{"compound": "amorphous InGaZnO4 (cooled at 3 K/ps)", "system": "O atom (bonded to 3 Ga; 2.74 Å from the defect) at interstitial H (charge +1; as a hydroxyl; nearest metals Ga at 2.3 Å, In at 2.5 Å, In at 2.8 Å, In at 3.1 Å and Zn at 3.2 Å)", "method": "DFT (r2SCAN)", "remark": "not checked against measurements; a learned potential made the glass; without the cell's charged background, about 0.2 eV higher per unit of positive charge; with the core hole its sign may differ", "initial-state contribution to the O 1s binding energy shift from the average over O atoms in the defect-free film [eV]": -0.03, "O 1s BE shift (initial state only, same atom, defective minus pristine) [eV]": 0.15}
{"compound": "a-SiO2 (4.1 OH/nm²)", "system": "MoO2Cl2 adsorbed on a full inhibitor layer of HCOOH (bound by HCOOH + OH* → CHO2* + H2O; 4.1 per nm²), 1.45 nm² of surface per supercell", "method": "ωB97M-V//r²SCAN+rVV10", "remark": "not checked against measurements; one patch of a glass that a learned potential made; the slab has a lower form", "molecular adsorption energy (negative if bound) [eV]": -1.00}
{"compound": "HI* + Cl* → HCl* + I* on Mo(110)", "method": "harmonic transition-state theory on r²SCAN+rVV10//rev-vdW-DF2", "remark": "the same calculation in rev-vdW-DF2 missed its lab check on barriers", "common logarithm of the rate constant of the forward reaction in s⁻¹ per site, at 200 °C and unit coverages": 10.8, "common logarithm of the rate constant of the forward reaction in s⁻¹ per site, at 300 °C and unit coverages": 11.2, "common logarithm of the rate constant of the forward reaction in s⁻¹ per site, at 400 °C and unit coverages": 11.4, "log10 of the reverse rate constant in s⁻¹ at 300 °C, per site at unit coverages": 10.3}
{"compound": "Ruddlesden-Popper Ba4Sn3O10", "system": "stress-free, space group I4/mmm, the ideal Ruddlesden-Popper cell's axes a ≤ b", "method": "DFT (LDA)", "remark": "not checked against measurements", "average cation–anion–cation bond angle between linked octahedra [deg]": 179.1}